Computed values

At the ωB97X-D3(BJ) level, gaseous P(CF3)2⁻ (singlet, anion of: bis(trifluoromethyl)phosphorus) shows a zero point energy (ZPE) of 0.766 eV.
According to ωB97X-D3(BJ), gaseous AlCl(OiPr) (name: chloro(isopropoxo)aluminium) has a zero point energy (ZPE) of 2.738 eV.
At the ωB97X-D3(BJ) level, gaseous SnCl3(NC4H8) (name: trichloro(pyrrolidino)tin) shows a zero point energy (ZPE) of 3.373 eV.
According to ωB97X-D3(BJ), gaseous MeNH2 (name: methylamine) has a zero point energy (ZPE) of 1.754 eV, a lowest harmonic vibrational wavenumber of 301 cm⁻¹ and a highest harmonic frequency of 3619 cm⁻¹.
At the ωB97X-D3(BJ) level, gaseous Sn(OAc)⁻ (triplet, rearranged, anion of: (acetato)tin) shows a zero point energy (ZPE) of 1.366 eV, a lowest harmonic vibrational wavenumber of 44 cm⁻¹ and a highest harmonic frequency of 3159 cm⁻¹.
According to ωB97X-D3(BJ), gaseous SiH3(NiPr2) (name: (diisopropylamino)silane (DIPAS)) has a zero point energy (ZPE) of 6.045 eV.
According to ωB97X-D3(BJ), gaseous RuI (name: ruthenium monoiodide) has a zero point energy (ZPE) of 0.009 eV and a harmonic vibrational frequency of 146 cm⁻¹.
According to ωB97X-D3(BJ), gaseous Ni(PF3)3⁺ (doublet, cation of: tris(trifluorophosphine)nickel) has a zero point energy (ZPE) of 0.879 eV.